Computed values

We ran DFT-r2SCAN on tetragonal Mn<sub>2</sub>RhSi (I-4m2) and found that its principal component of the electric field gradient at the rhodium site is 3.62 ×10²¹ V/m², its asymmetry parameter η of the Rh EFG tensor is 0.40, its principal component of the electric field gradient at the silicon site is 1.24 ×10²¹ V/m² and its asymmetry parameter η of the Si EFG tensor is 0.72.

We ran DFT-r2SCAN on monoclinic RbPN<sub>2</sub> (C2/c) and found that its principal component of the electric field gradient at the nitrogen site is 4.59 ×10²¹ V/m², its asymmetry parameter η of the N EFG tensor is 0.44, its magnitude of the N quadrupole coupling constant is 2.27 MHz and its maximum nitrogen nuclear quadrupole resonance (NQR) frequency is 1.95 MHz.

We ran r2SCAN+rVV10 on monoclinic AgPdCl<sub>6</sub> (C2/c) and found that its principal component of the electric field gradient at the silver site is -12.7 ×10²¹ V/m² and its asymmetry parameter η of the Ag EFG tensor is 0.14.

When tetragonal K<sub>3</sub>Mg<sub>2</sub>H<sub>7</sub> (I4/mmm) is calculated with DFT-r2SCAN, the principal component of the electric field gradient at the magnesium site is -0.32 ×10²¹ V/m², the asymmetry parameter η of the Mg EFG tensor is 0.00, the magnitude of the Mg quadrupole coupling constant is 1.52 MHz and the maximum magnesium nuclear quadrupole resonance (NQR) frequency is 0.455 MHz.